First-principles data

crystal; space group; case; functional; remark; result
BaSrS2O8; R-3; -; DFT-PBEsol; -; "wavenumber of the lowest-lying optical phonon at the Brillouin zone centre (negative if imaginary) 66.39 1/cm; mean clamped-ion dielectric constant 2.760; isotropically averaged refractive index n(λ → ∞) 1.661; double refraction (n_e − n_o) -0.024"
V₅Mo; P-3m1; -; DFT-HSE06; -; wavenumber of the lowest-lying optical phonon at the Brillouin zone centre (negative if imaginary) 139.4 1/cm
Mg₃La₃AlGa₂Si₃; C2; -; PET-OMat-S (machine-learned potential); -; wavenumber of the lowest-lying optical phonon at the Brillouin zone centre (negative if imaginary) 59.18 1/cm
SrAl₂TiO₆; R-3; -; DFT-PBEsol; -; "wavenumber of the lowest-lying optical phonon at the Brillouin zone centre (negative if imaginary) 99.30 1/cm; mean clamped-ion dielectric constant 3.648; lattice thermal conductivity at 300 K, averaged over x, y and z 7.255 W m⁻¹ K⁻¹; κ_L (⊥ c, 300 K) 8.565 W m⁻¹ K⁻¹; lattice thermal conductivity (κ_xx + κ_yy + κ_zz)/3 at 300 K with one isotope per element 7.281 W m⁻¹ K⁻¹; isotropically averaged refractive index n(λ → ∞) 1.910"
Mg₃GaC; Pm-3m; -; WC; -; wavenumber of the lowest-lying optical phonon at the Brillouin zone centre (negative if imaginary) 132.4 1/cm
Os₄Al₃Si; P4/mmm; -; DFT-PBEsol; -; wavenumber of the lowest-lying optical phonon at the Brillouin zone centre (negative if imaginary) 72.31 1/cm
Pb₂Sn₂Se₂TeS; Cm; -; DFT-r2SCAN; -; wavenumber of the lowest-lying optical phonon at the Brillouin zone centre (negative if imaginary) 24.89 1/cm
D019 Fe₃Ga; -; +1.6% axial strain in the [0001] direction; HISS; doubtful; wavenumber of the lowest-lying optical phonon at the Brillouin zone centre (negative if imaginary) -476.3 1/cm
Mn4ZnAl; Cmmm; -; DFT-PBEsol; -; wavenumber of the lowest-lying optical phonon at the Brillouin zone centre (negative if imaginary) 189.4 1/cm
Sc2SiGe; Amm2; -; DFT-PBEsol; -; wavenumber of the lowest-lying optical phonon at the Brillouin zone centre (negative if imaginary) 149.6 1/cm
ZrCr₅Ga₂; P-4m2; -; DFT-HSE06; -; wavenumber of the lowest-lying optical phonon at the Brillouin zone centre (negative if imaginary) 130.1 1/cm
CdBe₂S₂Se; C222; -; PET-OMat-S+D3(BJ) (machine-learned potential); -; wavenumber of the lowest-lying optical phonon at the Brillouin zone centre (negative if imaginary) -34.96 1/cm